Simulation summary

compound  case  method  remark  initial mean ICOHP of the N–Ga back bonds that survive modification, for surface N that ends up lifted and bonded to 2 added H [eV]  ⟨ICOHP⟩ of intact N–Ga back bonds after modification (lifted surface N carrying 2 added H) [eV]
GaN(0001), with OH on three in four of the top Ga atoms and H2O on the rest, after adsorbing 7.6 HF per nm²  1.05 nm² cell  r2SCAN+rVV10  a rebuilt layer, which a real surface needn't reach; from a provisional projection; the polar slab has an unscreened field; the starting surface has a lower form  -5.64  -4.67